Formula & Symmetry & Case & Functional & Calculated smallest direct gap [eV] \\
\hline
ordered PbHg2Se1.5S1.5 & P1 & - & DD-r2SCANH & 2.187 \\
InGa3Te2Se2 & R3m & +0.5% biaxial strain in the (0001) plane & r2SCAN+D4 & 0.530 \\